Simulation summary

Nb₃W₂Mo (space group P4mm) by DFT-PBEsol → D(E) averaged from about 0.4 eV below to about 0.4 eV above E_F 0.655 states/eV per atom
SrMg₂As₂ (101̄1) (space group P3̄m1), 13.5 Å film by DFT (LDA) → EA 2.32 eV
Y₅Bi₄S (space group I4/m) by PET-OMat-S (machine-learned potential) → E_f -1.06 eV/atom
Cd4Sn3GeAs8 (space group C2) by MS-PBEl → E_f -0.11 eV/atom
Fr2MgSe2 (space group Ibam) by LC-ωPBE → computed E_g 7.33 eV
Pb4STeSe2 (space group P21/m) by DFT-r2SCAN (remark: doubtful) → m_h* (harmonic average over directions) 0.143 m_0
C₃N (space group Cmmm) by rVV10 → a-axis length 4.280 angstrom, unit-cell parameter b 7.401 angstrom
CsRbK₂PdPtTe₄ (space group P1) by rev-vdW-DF2 (remark: doubtful: it includes the strain energy of another functional's geometry) → CsRbK₂Pt₂Te₄–CsRbK₂Pd₂Te₄ mixing energy (C2 endmembers as reference) 1.340 meV/atom
NbMoAl2 (space group P4mm) by r2SCAN+SOC → atomic volume 16.2 A^3/atom
Hf₄TiN₅ (100) (space group I4/m), 10.6 Å film by DFT-r2SCAN → mean nearest-neighbour distance 2.151 angstrom, slab thickness between the outermost nuclei 9.995 angstrom, minimum atomic pair distance r_min 2.062 angstrom
TiTe₄, (110)-oriented film, about 14 Å thick, with Se for the outermost Te by DFT-PBEsol → mean nearest-neighbour distance 2.723 angstrom, thickness between the outermost atoms 12.71 angstrom, shortest interatomic distance between a substituted site and the remainder of the film 2.508 angstrom
LaRhGe2 (space group Cmcm), (001) surface, 8.7 Å film by DFT-HSE06 → electron work function 4.02 eV
Ca₄In₂O (space group I4₁/amd), magnesium-on-calcium substitution (Mg(Ca)) (13-fold site), 1 in 16 by DFT-PBEsol → D(E) averaged from about 0.4 eV below to about 0.4 eV above E_F 0.311 states/eV per atom
double perovskite lanthanum cobalt manganese oxide (space group P2₁/c) by PBEsol+DMFT → largest screened d-shell local moment in the paramagnetic phase 2.960 μ_B, maximum short-time (τ = 0) d-shell moment 3.148 μ_B
Mg₄In₃Ga₂ (100) (space group C2/m), 9.2 Å film by vdW-DF-C09 → electron work function 3.81 eV
BaSrS₂O₈ (space group P3̄m1), nitrogen-on-oxygen substitution (N(O)) (1-fold site), 1 in 24 by r2SCAN+D4 → substitution energy 5.38 eV
GaAl₃As₃Sb (space group Pmm2) by DFT-r2SCAN → a-axis length 4.105 angstrom, unit-cell parameter b 4.107 angstrom, unit-cell edge length c 11.59 angstrom
MgZnBiSbN₄ (space group Pc) by MACE-MPA-0+D3(BJ) (machine-learned potential) (remark: doubtful: it relaxed to a cell whose proportions differ from the given one's by over 8%) → E_f -0.04 eV/atom
PbSn₂S₂Se (space group Cmc2₁) by DFT-r2SCAN → conduction-band effective mass 0.34 m_0
Mg₃WRh₄ (space group I4/mmm), neutral tungsten antisite on the rhodium site (W(Rh)), 32-atom cell by DFT-r2SCAN → mean radial shift ⟨Δr⟩ of the defect's first neighbours (negative if inward) 0.019 angstrom, largest displacement magnitude among host-lattice atoms 0.097 angstrom
Nb3Rh (space group Fm-3m), (110) surface, 6.8 Å film by HISS+SOC → D(E) averaged from about 0.2 eV below to about 0.2 eV above E_F 0.796 states/eV per atom
HfNiAuAl (space group P-3m1) by DFT-HSE06 → D(E) averaged from about 0.4 eV below to about 0.4 eV above E_F 0.327 states/eV per atom
InGaAl₂P₄ (space group Amm2) by HLE16 → computed widest DOS gap near the Fermi level E_F 1.996 eV, computed HOMO-LUMO gap 1.996 eV
MgZr₂, (101̄1)-oriented film, about 14 Å thick, with Cd for the outermost Mg by TM → D(E) averaged from about 0.2 eV below to about 0.2 eV above E_F 0.909 states/eV per atom